Q: What does transition-state theory on r²SCAN+rVV10 give for (2,4-dimethylpentadienyl)(ethylcyclopentadienyl)ruthenium adsorbed on a full inhibitor layer of pyridine (bound by pyridine → C5H4N* + ½ H2; 4.5 per nm²) on bare TiN(100) (1.78 nm² cell, gas at 10 Pa) (remark: not checked against measurements; with estimated vibrations)?
A: The log10 of the equilibrium site occupancy (fraction of sites) by the intact molecule at 250 °C, neglecting reactions is -9.7.

Task: estimate the CCSD(T)//ωB97X-D3(BJ) result for the F⁻ + SnF2⁺ ion-pair channel of gas-phase SnF3 under electron impact (remark: not checked against measurements).
Answer: thermochemical reaction threshold ΔE(0 K) 10.38 eV

Q: What does optB88-vdW//rev-vdW-DF2 give for CHCHCCCH adsorbed on the Si-precovered (16.2 nm⁻²), Co/Si-terminated (100) surface of CoSi (1.17 nm² of surface per periodic cell) (remark: the same calculation in rev-vdW-DF2 missed its lab check on clean surfaces; the surface itself rearranges; the layer rearranges into a lower form than its reference; an adsorbed state may be short-lived; the layer is metastable)?
A: The formation energy relative to CH4(g) and H2(g) is 5.86 eV and the shift in adsorption energy vs. the clean surface (positive if weaker) is -0.50 eV.

Q: What does ωB97M-V//ωB97X-D3(BJ) give for the reaction RuH⁺(g) → Ru⁺(g) + H(g) (remark: not checked against measurements; includes a large, rough spin-orbit shift; a ground state's spin is unsure; an atom's spin-orbit lowering may be too small)?
A: The dissociation energy at 0 K is 1.39 eV.

Task: estimate the LC-ωPBE-D3(BJ)/SMD//B3LYP-D4 result for the aqueous cleavage of the Al-O bond of Al(OH)F(H2O)-OAl(OH)2(H2O) (a cluster model of Al2O3) by water (3 further explicit waters, in pure water, hydrolysis) (remark: this method missed its lab check; the metal has fewer neighbors than in many solids, so may react far more easily than its film; the metal may hold too few waters; ωB97M-V's barriers on metals are below measured ones; forms with a further bridge, which can be much lower, were left out).
Answer: activation free energy at 25 °C (largest rise from the reactants or any earlier minimum) 36.0 kJ/mol and log10 of the pseudo-first-order Eyring rate constant per bond in s⁻¹ at 25 °C in pure water 6.5

Q: What does ωB97M-V//r²SCAN+rVV10 give for the reaction Zn* + F* + CH4(g) → Zn(CH3)* + HF(g) at a top Zn atom (originally bonded to 4 F and 1 O) on fluorinated wz-ZnO(10-10), 11.9 F nm⁻² (simulation cell with a 1.34 nm² cross-section parallel to the surface) (remark: not checked against measurements; the surface is metastable, as it has a lower form)?
A: The reaction energy of the ligand's uptake is 1.46 eV.

Task: estimate the PBE0-D3(BJ)/SMD//B3LYP-D4 result for water attack on cluster-modeled GaAs (Ga(OH)2(H2O)-AsH2) with Ga-As bond rupture in aqueous solution (no further explicit waters, etchant at 1 mol/L, hydrolysis) (remark: this method missed its lab check; no saddle was found, so a constrained structure stands in for it; includes the metal's uptake of water; the metal may hold too few waters).
Answer: G(TS2) − G(separated reactants) for the Ga–As bond-breaking step at 25 °C 78.6 kJ/mol

Q: What does r²SCAN+rVV10 give for the band of the O-H stretch of weakly hydrogen-bonded OH bonded to Si (the lower in wavenumber of 2 such; one mode per cell) at the reacting site before the step O-HfCl3* + N2H4 → O-HfCl2(NHNH2)* + HCl (earlier: HfCl4 binds at O-H and loses Cl as HCl) on alpha-cristobalite SiO2 (101) surface carrying 4.9 × 10¹⁴ single silanols/cm² (cell covering 1.6 square nanometres) (remark: such values missed their lab check in r2SCAN+rVV10; rough for a hydrogen-bonded group)?
A: The anharmonic wavenumber ν̃_anh (Morse approximation) is 3417 cm⁻¹.

Task: estimate the CCSD(T)//PBE0-D3(BJ) result for the gas-phase reaction IrF3 + SiH4 → IrHF2 + SiH3F (remark: not checked against measurements; the program warned about an electronic state).
Answer: heat of reaction at 298 K (ΔH, negative if exothermic) -232.6 kJ/mol

Task: estimate the r2SCAN result for a carbon atom occupying a magnesium lattice site in MgO in Fm-3m (charge state -2, 2 unpaired electrons, off-site C resembling a vacancy-interstitial pair).
Answer: d(C–O) for the 4th–5th nearest O atoms among those neighbouring C or its original site 2.91 Å, longitudinal spring constant between carbon and its 4th through 5th nearest oxygen atoms among the neighbors of its relaxed and initial positions 1.4 eV/Å², distance r(C–O) to the 6th nearest O (counting atoms neighbouring C or its site before relaxation) 3.71 Å and stretching constant k(C–O) for the 6th nearest O among atoms neighboring C or its starting site 0.0 eV/Å²

Q: What does ωB97X-D3(BJ) give for gaseous MoF(NH2) (name: amidofluoromolybdenum)?
A: The r(Mo-F) is 1.907 Å, the r(Mo-N) is 1.941 Å and the θ(F–Mo–N) is 140 °.

Q: What does r²SCAN+rVV10 give for NH3 adsorbed on fluorinated α-Al2O3(0001) with 5.1 terminal F and 5.1 bridging F per nm² (non-dissociative adsorption, θ = 0.73 nm⁻²) (remark: not checked against measurements; a bond of the surface opens)?
A: The adsorption energy, negative when adsorption is favourable is -1.71 eV.

Task: estimate the ωB97M(2)//PBE0-D3(BJ) result for the gas-phase reaction Ti(MeCp)F3 → Ti(MeCp)F2 + F.
Answer: enthalpy of bond dissociation at 298 K 522.4 kJ/mol

Task: estimate the HSE06-D3(BJ)//r²SCAN+rVV10 result for the reaction SiCl2(g) → SiCl2* (addition to dangling bonds; the Si atom bridges the two sites) at neighbouring atoms of two dimers in one row (bare Si and bare Si) on bare silicon (001) wafer surface, 2×1 reconstructed (cell cross-section 2.36 nm² parallel to the surface) (remark: not checked against measurements; a state with two lone dangling bonds may have a lower, spin-polarized form).
Answer: reaction energy with the separated reactants as the zero of energy, to the product -2.81 eV

Q: What does LAK on r²SCAN geometries give for an O atom (bonded to 1 In, 1 Ga and 1 Zn; 2.66 Å from the defect) at an O vacancy holding one H (charge -1; as H on metal; the missing O was bonded to 2 In, 1 Ga and 1 Zn; nearest metals Zn at 1.9 Å, Ga at 2.0 Å, In at 2.6 Å, In at 2.8 Å and Ga at 3.2 Å) in InGaZnO4 in a low-density amorphous state at 5.53 g/cm³ (remark: such values missed their lab check; a learned potential made the glass; metals trap two of the electrons, and in HSE06 such forms are almost never as stable as charge +1)?
A: The oxygen-17 quadrupolar coupling C_Q is 5.44 MHz.

Q: What does rev-vdW-DF2 give for the elementary step CHCN* + * → CH* + CN* on W(110)?
A: The transition-state C–C bond length for the bond being broken is 1.94 Å, the absolute value of the transition-state imaginary frequency, frozen slab is 376 cm⁻¹, the net Bader charge of the adsorbate at the transition state is -2.08 e and the zero-point energy contribution to the forward activation barrier is -0.05 eV.

Q: What does a mean-field microkinetic model on rev-vdW-DF2 (worse than guessing on published processes) give for thermal ALD of CuAl2 on Al-terminated θ-CuAl2(001) from Cu(P(CH3)3)(acac), then Al(CH3)3, then H2 (doses: 10 Pa for 2 s then 100 Pa for 10 s then 100 Pa for 10 s, with 5 s purges, acac: acetylacetonate) (remark: this model missed its lab check; the precursor already loosens a ligand as it lands; the model has no sink for the precursor's carbon, so any that stays limits growth; saturation is unsure, as dense layers rebuild the surface; the cycles deposit an excess of the co-reactant's metal, with solid Al2O3 favoured; the co-reactant alone keeps depositing its own metal)?
A: The net Al growth per cycle at 400 °C is 3.6 atoms/nm² and the net Cu growth per cycle at 400 °C is 0.0096 atoms/nm².

Q: What does r2SCAN give for amorphous Pd78Cu6Si16 (remark: not checked against measurements; a learned potential made the glass)?
A: The density is 10.33 g/cm³ and the rough bulk modulus is 170 GPa.

Q: What does transition-state theory on optB88-vdW//r²SCAN+rVV10 give for tetrakis(tert-butoxo)hafnium adsorbed on a full inhibitor layer of acetic acid (bound by AcOH + NH2* → C2H3O2* + NH3; 4.3 per nm²) on NH2/NH-terminated amorphous Si3N4 (4.3 NH2/nm², 4.3 NH/nm²) (lateral cell area 1.16 nm², under 10 Pa of gas) (remark: not checked against measurements; crowded by its periodic images; one patch of a glass that a learned potential made; the slab has a lower form; with estimated vibrations)?
A: The log10 of the equilibrium site occupancy (fraction of sites) by the intact molecule at 250 °C, neglecting reactions is -5.0.

Q: What does r2SCAN give for the recoil ejection of N from the surface of bare (10-10)-oriented AlN surface (kick 25° from the outward normal at a random open azimuth to the N atom, which has 3 N-Al bonds to the surface and is outermost, 0.93 nm² cell at 0 K)?
A: The mean length of its N-Al bonds to the surface (before the kick) is 1.80 Å, the initial Bader charge of the N recoil atom is -2.31 e and the mean Bader charge on the bonded Al neighbors before the kick is 2.37 e.

Q: What does HSE06+rVV10 on r²SCAN+rVV10 geometries give for one W atom on suspended single-layer 1T-TiS2 with a closest-spaced pair of V_S, one per face (remark: the same calculation in r2SCAN+rVV10 missed its lab check; the empty opening is metastable)?
A: The transition-state energy relative to the isolated atom, for passage through the sheet is -3.96 eV and the saddle-point energy for permeation through the sheet, relative to an adatom on the pristine sheet is 1.32 eV.

Task: estimate the harmonic transition-state theory on r²SCAN+rVV10//rev-vdW-DF2 result for the reaction Ta((CH3)3CN)(N(CH3)2)3* → Ta((CH3)3CN)(CH3NCH2)(N(CH3)2)2* + H* on Si-terminated TaSi2(10-12) (remark: the same calculation in rev-vdW-DF2 missed its lab check on barriers).
Answer: log10 k_fwd (s⁻¹) at 200 °C -0.6, log10 k_fwd (s⁻¹) at 300 °C 1.7, log10 k_fwd (s⁻¹) at 400 °C 3.3, log₁₀(k_−1/s⁻¹), reverse step, per site with θ = 1 for each reacting adsorbate, T = 300 °C -1.7 and log10 of the reaction probability per gas-surface collision at 300 °C 0.0

Task: estimate the PBEsol result for cleavage along a (0001) plane doped with Zr at Co sites in Co in P6_3/mmc (1 Zr per 4 primitive in-plane unit cells (planar density 4.78 × 10¹⁴ cm⁻²), electrically neutral cell, fracture plane between layers initially 1.98 Å apart) (remark: not checked against measurements).
Answer: relaxed work of separation W_sep (both surfaces combined) 4.15 J m-2

Task: estimate the PBEsol result for Mo5Ge3 in I4/mcm (r2SCAN structure).
Answer: vF (Fermi-surface average) 3.23 ×10⁵ m/s

Q: What does optB88-vdW//rev-vdW-DF2 give for TiF2(ad) + H(ad) → TiF(ad) + HF(ad) on TiSi2(021) (C49 phase, Si termination, a < c < b) (remark: the same calculation in rev-vdW-DF2 missed its lab check; the surface itself rearranges; the saddle is only one stage's, and another may be higher; DFT didn't follow the whole path)?
A: The ΔE‡ from the separately adsorbed reactants is 1.86 eV.

Task: estimate the B2GP-PLYP-D3(BJ)//ωB97X-D3(BJ) result for the gas-phase ion-pair formation e⁻ + GeEtCl3 → GeEtCl2⁺ + Cl⁻ + e⁻ (remark: not checked against measurements).
Answer: thermochemical reaction threshold ΔE(0 K) 7.99 eV

Q: What does LAK + defect scattering theory give for a magnesium atom occupying an aluminum lattice site in Al3Sc in Pm-3m (remark: not checked against measurements)?
A: The residual resistivity per atomic percent in the dilute limit is 1.92 μΩ cm per at.%.

Task: estimate the r²SCAN ΔSCF on r²SCAN+rVV10 geometries result for a surface Hf atom (bonded to 6 O, and to N of the adsorbate; 1.5 Å below the adsorbate-free surface's top heavy atom) beside the adsorbed product of the step O-H* + O-Hf(NEt2)3* → (O)2Hf(NEt2)2* + HNEt2 (earlier: Hf(NEt2)4 binds at O-H and loses NEt2 as HNEt2) on (-111)-oriented monoclinic HfO2 after surface hydroxylation (2.3 × 10¹⁴ terminal and 2.3 × 10¹⁴ bridging OH groups/cm²) (adsorbed at a surface density of 0.76 × 10¹⁴ per cm²) (remark: its lab check passed, but had no case like this; the product may have lower forms; less sure for a transition metal in a compound).
Answer: Hf 4f7/2 core-level shift with respect to the substrate line -0.17 eV, initial-state part of BE(Hf 4f7/2) − BE(substrate Hf 4f7/2) -0.15 eV and ΔBE_final(Hf 4f7/2) vs. substrate peak -0.02 eV

Task: estimate the HSE06 + transition-state theory with a kT/h prefactor result for nitrogen vacancy (V_N) in the vicinity of the SiO2/GaN(1-100) interface (0.5 Å into the GaN from interface 1, total charge +2, reaction: H in the N vacancy → the vacancy + H on a nearby anion) (remark: one path at one site in one model; not checked against measurements).
Answer: log₁₀ of the forward reaction rate (s⁻¹) including zero-point energy at 125 °C -16.8, log₁₀ of the forward reaction rate (s⁻¹) including zero-point energy at 400 °C -4.4, log10 of the reverse-reaction rate per second with zero-point vibrational energy correction, 125 °C -23.8 and log10 of the reverse-reaction rate per second with zero-point vibrational energy correction, 400 °C -8.6

Task: estimate the transition-state theory on HSE06-D3(BJ)//r²SCAN+rVV10 result for the reaction O-H* + SiMe3(NMe2) → O-SiMe3* + HNMe2 (SiMe3(NMe2) = (dimethylamino)trimethylsilane) on amorphous Ta2O5 with 4.7 OH per nm² (1.27 nm² cell, gas at 10 Pa) (remark: r2SCAN+rVV10 missed its lab check on sticking probabilities; a lower path may exist; one patch of a glass that a learned potential made; the slab has a lower form; with estimated vibrations).
Answer: Arrhenius activation energy Ea with the adsorbed state as initial state, T = 250 °C 0.65 eV, log10 of the forward rate constant from the adsorbed state (s⁻¹) at 250 °C 8.4, log10(k_rev/s⁻¹) at 250 °C 4.0 and log10 of the probability of reaction per gas-surface collision at 250 °C -0.1

Task: estimate the ωB97X-D3(BJ) result for gaseous AlF3⁻ (doublet, anion of: aluminium trifluoride).
Answer: zero point energy (ZPE) 0.178 eV

Q: What does LDA give for Hf0.5Zr0.5O2 with the monoclinic P21/c structure and 6.25% cationic substitution by Si (εxx = εyy = -1% referred to the polar phase's (001) plane, this phase's own lowest-energy orientation, one SQS realization, Hf15Zr15Si2O64) (remark: not checked against measurements; the monoclinic phase is strongly distorted)?
A: The mean static relative permittivity at constant strain is 18.4, the clamped out-of-plane static dielectric constant with the long axis normal to the film and the 2-fold axis in-plane is 16.6, the average ion-clamped dielectric constant ε∞ is 5.04, the smallest eigenvalue of the static εr tensor at zero strain change is 16.2, the intermediate principal static κ at fixed strain is 17.5 and the highest principal static k value at fixed strain is 21.5.